* an isolated pair of neutral Mo and Ta atoms, lowest electronic state found, relative to the separate atoms: scalar-relativistic ωB97M-V (remark: not checked against measurements) interaction energy (0.8 Å apart) 604.1 eV, interaction energy (0.9 Å apart) 356.2 eV, interaction energy (1 Å apart) 211.2 eV
* an isolated pair of neutral Br and Ir atoms, lowest electronic state found, relative to the separate atoms: scalar-relativistic Hartree-Fock (remark: not checked against measurements; lacks spin-orbit coupling, which matters here) interaction energy (1.8 Å apart) 4.094 eV, interaction energy (2 Å apart) 0.298 eV, interaction energy (2.2 Å apart) -1.196 eV
* isolated neutral He–Pb atom pair, lowest state found, E(AB) − E(A) − E(B): scalar-relativistic r2SCAN (remark: not checked against measurements; lacks spin-orbit coupling, which matters here) interaction energy (1.2 Å apart) 12.11 eV, interaction energy (1.3 Å apart) 8.043 eV, interaction energy (1.4 Å apart) 5.368 eV, interaction energy (1.5 Å apart) 3.594 eV, interaction energy (1.6 Å apart) 2.407 eV, interaction energy (1.8 Å apart) 1.070 eV
* isolated neutral Se–Xe atom pair, lowest state found, E(AB) − E(A) − E(B): scalar-relativistic r2SCAN (remark: not checked against measurements) interaction energy (3.5 Å apart) -0.013 eV